Simulation summary

Pt3Si (I4/mcm) by r²SCAN => heat of formation -0.5 eV per atom; vs measured: Pt3Si (phase not stated): formation enthalpy = -211 kJ/mol (298 K)
Th₃Pt₄Cu₄ (Immm, orthorhombic) by r²SCAN => total magnetic moment per atom 0.0 μB/atom
zinc-doped GaSb with a dopant concentration of 10^19.27 cm⁻³, grown at 400 °C and anion share 0.5 by r²SCAN (remark: an upper limit) => log10 of the compensating charge concentration in cm⁻³ 12
LaNiGa₂ (Cmmm, orthorhombic), (1 3 1) face by PET-MAD, on structures that it relaxed and DFT didn't (remark: on (131), nearest to Ga and La) => energy barrier for dissociating gaseous NH₃ on the surface from a machine learning force field (MLFF), with structures optimised by the same model 0.09 eV, activation energy for NH₃* dissociation (ML potential energies and geometries) 1.00 eV, energy of the NH₃ dissociation transition state, optimised and evaluated with a machine-learned interatomic potential 0.09 eV, MLIP energy of adjacent coadsorbed NH₃ fragments (MLIP-relaxed structures) -0.68 eV